Computed values

## TiNbO$_4$ (space group I$\bar{4}$m2)
PBEsol results
formation energy from the elements: -2.9 eV per atom